{"formula": "a-Si3N4 with F and NH after structural rearrangement", "case": "one impact of a neutral 50 eV Ar atom, incident at 75° from the normal, on a line that passes 0.80 Å from H 0.7 Å above the top and 1.53 Å from N at the top, slab at 0 K, depths below the host's highest atom, negative above it", "xc": "r2SCAN molecular dynamics", "remark": "one trajectory, not a mean; a learned potential made the glass", "potential energy gain after 118.4 fs [eV]": 9.55, "potential energy gain after 279.3 fs [eV]": 8.76}
{"formula": "bare m-WO3(001) surface", "case": "ordered monolayer of the phosphonic acid C11H23O3P (R-PO(OH)2 → RPO3H* + H*, R = undec-10-enyl, H* on a surface anion)", "xc": "r2SCAN+rVV10 on rev-vdW-DF2 geometries", "remark": "this kind of calculation missed its lab check; at one density or more, protons moved, so the layer isn't quite the equation's product", "more stable of the coverages 1.84 and 3.69 by energy per molecule [molecules/nm²]": 1.84}
{"formula": "silicon", "case": "Se_Si-Ga_Si associate, charge 0, spin 1/2, about C3v symmetry, nucleus: Si with 4 Si at 2.35 to 2.36 Å, 3.86 Å from the atom with the most spin, mean of 3 alike", "xc": "DFT-HSE06", "remark": "probably depends on the cell's size", "Voronoi spin population of the atom [electrons]": 0.009, "integrated s spin density inside the atomic PAW sphere [electrons]": 0.001, "p-orbital spin population in the atom's PAW sphere [electrons]": 0.001}
{"formula": "reaction Ti(N(CH3)2)3(Cp)* + H* → Ti(N(CH3)2)3* + CpH* on N/Ti-terminated TiN(100)", "xc": "rev-vdW-DF2", "remark": "this method puts whole depositions too far uphill", "energy of reaction with all species adsorbed separately [eV]": -1.02}
{"formula": "one extra Co atom in carbon-doped silicon oxide (SiCOH) with a 1:3 methyl-to-Si ratio", "case": "electron chemical potential at midgap", "xc": "DD-PBE0 on r2SCAN geometries", "remark": "not checked against measurements; the glass is a bond-switching model; a higher charge may be more stable", "stable charge state q [e]": 1}
{"formula": "Au on Ta's site in amorphous Ta39Al14N47", "case": "mean over sites", "xc": "PBEsol on r2SCAN geometries", "remark": "not checked against measurements; a learned potential made the glass; some hops differ from the host atom's; some hops don't start from their lowest state; sites were chosen for an easy hop of the host's atom", "attractive interaction energy with a neighbouring Ta vacancy (negative if repulsive) [eV]": -0.23, "vacancy-hop activation energy relative to Ta self-diffusion (migration barrier difference minus binding energy) [eV]": -0.71}
{"formula": "A-lanthana", "case": "H_i-Hf_La associate, charge -1, spin 1/2, about Cs symmetry, nucleus: Hf with 5 O at 2.05 to 2.12 Å and 1 H at 2.10 Å, part of the defect, 4.13 Å from the atom with the most spin", "xc": "PBEsol on HSE06 geometries", "remark": "a lower, rearranged state exists; the cell is far too small for this state", "Voronoi spin population of the atom [electrons]": 0.004}
{"formula": "H/InN(0001), with the reaction site excluded from the H coverage", "case": "reaction OH* + H* → H2O(g) (recombinative desorption) at two neighbouring top atoms (In-OH and In-H), H-covered to 0.75 monolayer, 1.30 nm² periodic surface cell", "xc": "rev-vdW-DF2//r2SCAN+rVV10", "remark": "not checked against measurements; a structure isn't fully relaxed; its electronic state is in doubt; the surface rearranged as it relaxed", "reaction energy to the adsorbed products, before desorption [eV]": 0.17, "desorption energy of the gaseous product [eV]": 0.83}
{"formula": "one Ru adatom at the A step of Mg(0001), the step with a square microfacet", "xc": "r2SCAN+rVV10", "remark": "the adatom is metastable, as it's lower once it enters or rearranges the surface", "distance to the nearest Mg atom at the step's foot [Å]": 2.51, "magnitude of the Hirshfeld spin moment at the step's foot [μ_B]": 0.97}
{"formula": "reaction AlI3* → AlI2* + I* on Al-terminated Al3Ti(110) precovered with 3.6 CH3CH(CH3)O per nm²", "case": "A = 1.4 nm²", "xc": "rev-vdW-DF2", "remark": "the saddle has no imaginary mode on a rigid slab; the layer rearranges into a higher form than its reference, and a lower one may exist", "length of the breaking Al-I bond in the transition state [Å]": 3.04, "net Bader charge on the adsorbate in the activated complex [e]": -0.93, "zero-point energy correction to the forward activation energy [eV]": 0.01}
{"formula": "clean m-HfO2(-111)", "case": "one impact of a neutral 5 eV H atom, incidence along the surface normal, impact parameter 0.80 Å with respect to O at 1.2 Å depth and 1.59 Å with respect to Hf at 1.2 Å depth, surface temperature 0 K, depth counted downward from the top host atom", "xc": "r2SCAN molecular dynamics", "remark": "one trajectory, not a mean", "depth z of the projectile 235.2 fs into the simulation [Å]": 3.22}
{"formula": "OH-terminated α-Al2O3(1-102) with terminal and bridging OH densities of 4.1 and 4.1 nm⁻², respectively", "case": "C atom (in C2H5S; bonded to 2 H, C and S) of reacted EtSH (split into C2H5S (on Al) and H (on O)), coverage = 0.82/nm2", "xc": "HSE06 ΔSCF on r2SCAN+rVV10 geometries", "remark": "not checked against measurements; other products may be lower", "C 1s CLS relative to C bonded to 2 H, C and S in gas-phase ethanethiol [eV]": -1.53}